Task: estimate the PET-OMat-S (machine-learned potential) result for orthorhombic Al3 Cu1 Ni1 Pt1 (space group No. 25).
Answer: formation energy -0.29 eV/atom

Q: What does PBEsol give for monoclinic Co4 Ni1 Pd3 (space group No. 6)?
A: The density is 10.47 g/cm³, the mean distance to the nearest neighbour is 2.455 Å, the lattice constant a is 5.254 Å, the lattice constant b is 2.603 Å, the lattice constant c is 7.117 Å and the β of the conventional cell is 90.21 °.

Task: estimate the PBEsol result for orthorhombic Hf1 N4 Ti1 V2 (space group No. 25) (uniaxial strain ∥ [001]: -1.6%).
Answer: volume 9.4 Å³/atom

Task: estimate the PBEsol result for tetragonal B1 Cu1 Hg1 Se4 Zn1 (space group No. 82) (+1% strain along [100], no Poisson relaxation) (remark: doubtful: the gap is so narrow that the bands may be inverted).
Answer: electron effective mass 0.05 m_e

Q: What does HSE06 give for cubic Ba1 Ca1 Nb1 O6 Ta1 (space group No. 216) (in the BaSrTaNbO6 lattice)?
A: The theoretical band gap is 0.00 eV.

Task: estimate the PET-OMAD-S (machine-learned potential) result for hexagonal C1 S1 Sc1 Y1 (space group No. 186).
Answer: volume 16.7 Å³/atom

Task: estimate the r2SCAN result for TiW2AlC2 (space group P63/mmc).
Answer: lattice constant a 2.982 Å, lattice constant c 18.86 Å, density 10.67 g/cm³ and mean distance to the nearest neighbour 2.237 Å

Task: estimate the PBEsol+D3(BJ) result for tetragonal ordered Ga0.2Al0.8N (space group No. 82).
Answer: volume 10.5 Å³/atom